DFT results

With PW6B95-D3(BJ)//ωB97X-D3(BJ), we obtain for the gas-phase abstraction Ti(CH3)Cl3 + H → Ti(CH3)Cl2 + HCl (remark: the same calculation in ωB97M-V missed its lab check on activation energies; a far lower saddle may exist) an activation enthalpy at 298 K (from separated reactants, doublet path) of 1.0 kJ/mol.
Calculations on the gas-phase ligand exchange SiH3N(CH3)2 + SiH2Cl2 → SiH3Cl + SiH2ClN(CH3)2 with CCSD(T)//ωB97X-D3(BJ) (remark: not checked against measurements) yield an activation enthalpy at 298 K (from separated reactants, singlet path) of 39.2 kJ/mol.